First-principles data

Formula; Space group; Case; Functional; Remark; Result
monoclinic HfO2; P21/c; W at the Hf position (W_Hf), overall spin moment 2 μB when the defect charge is -2, 1 μB when it is -3, metastable arrangement when it is -3; HISS; "one charge is never the lowest (negative U); the same atoms are lower as another defect; the host also self-traps holes; such values missed their lab check"; vertical photoluminescence energy for hole capture at charge -3 5.38 eV
beta-Si3N4; -; Sb at the N position (Sb_N), N site, CN = 3 (Si), d_avg = 1.74 Å, M = 0 μB (q = +2), 1 μB (q = +1), metastable at q = +2; HSE06; "it has rearranged away from the named sites; one charge is never the lowest (negative U); such energies were too low in their lab check"; "vertical transition energy for radiative electron capture, initial charge state +2 2.60 eV; vertical absorption energy for exciting an electron from the defect at charge +1 to the conduction band 5.07 eV; vertical photoluminescence energy for hole capture at charge +1 0.70 eV; E_opt (vertical), hole photoionization to the valence band from charge +2 3.16 eV"
α-quartz SiO2; P3221; Ir at an interstitial site (Ir_i), overall spin moment 0 μB when the defect charge is +3, 1 μB when it is +2, metastable arrangement when it is +2; r²SCAN; "a lower electronic state was found; an unsure charge correction; one charge would lose its carrier to a band; such energies were too low in their lab check"; "vertical transition energy for radiative electron capture, initial charge state +3 5.49 eV; E_opt (vertical), hole photoionization to the valence band from charge +3 1.11 eV"
zinc-blende SiGe; F-43m; H at an interstitial site (H_i), ordered alloy, total magnetic moment 1 μB for q = 0 and 0 μB for q = -1; HSE06; "one charge is never the lowest (negative U); such energies were too low in their lab check"; "vertical transition energy for radiative electron capture, initial charge state 0 0.78 eV; vertical absorption energy for exciting an electron from the defect at charge -1 to the conduction band 1.01 eV; vertical photoluminescence energy for hole capture at charge -1 0.08 eV; E_opt (vertical), hole photoionization to the valence band from charge 0 0.31 eV"
monoclinic ZrO2; P21/c; S on O's site, on the O site with 3 Zr neighbours at a mean 2.09 Å, net spin 1 μB at charge +1 and 0 μB at charge 0; DD-r2SCAN; "it has rearranged away from the named sites; one charge is never the lowest (negative U); the host also self-traps holes; such values missed their lab check"; "vertical photoluminescence energy for hole capture at charge 0 0.89 eV; E_opt (vertical), hole photoionization to the valence band from charge +1 3.40 eV"
diamond cubic Si; Fd-3m; Sb on Si's site next to Se on Si's site, net spin 0 μB at charge +1 and 1 μB at charge 0; HISS; "it has rearranged away from the named sites; such values missed their lab check"; "vertical transition energy for radiative electron capture, initial charge state +1 0.06 eV; vertical absorption energy for exciting an electron from the defect at charge 0 to the conduction band 0.15 eV; vertical photoluminescence energy for hole capture at charge 0 1.27 eV; E_opt (vertical), hole photoionization to the valence band from charge +1 1.36 eV"
4H-SiC; P63mc; interstitial Ag, net spin 1 μB at charge +2 and 0 μB at charge +1, in a metastable form at charge +1; HISS; such values missed their lab check; "vertical transition energy for radiative electron capture, initial charge state +2 2.49 eV; vertical absorption energy for exciting an electron from the defect at charge +1 to the conduction band 3.19 eV; vertical photoluminescence energy for hole capture at charge +1 0.49 eV; E_opt (vertical), hole photoionization to the valence band from charge +2 1.19 eV"
GaN; -; Mo at an interstitial site (Mo_i), total spin moment of 3 μB in the +3 charge state and 2 μB in the +2 charge state; r²SCAN; such energies were too low in their lab check; "vertical transition energy for radiative electron capture, initial charge state +3 0.65 eV; vertical absorption energy for exciting an electron from the defect at charge +2 to the conduction band 2.09 eV; vertical photoluminescence energy for hole capture at charge +2 0.28 eV; E_opt (vertical), hole photoionization to the valence band from charge +3 1.71 eV"
sapphire (Al2O3); -; P at the O position (P_O), total spin moment of 0 μB in the +7 charge state and 1 μB in the +6 charge state; DD-r2SCAN; "it has rearranged away from the named sites; one charge is never the lowest (negative U); the same atoms are lower as another defect; an unsure charge correction; such values missed their lab check"; "vertical transition energy for radiative electron capture, initial charge state +7 3.95 eV; vertical absorption energy for exciting an electron from the defect at charge +6 to the conduction band 7.62 eV; vertical photoluminescence energy for hole capture at charge +6 2.53 eV; E_opt (vertical), hole photoionization to the valence band from charge +7 6.20 eV"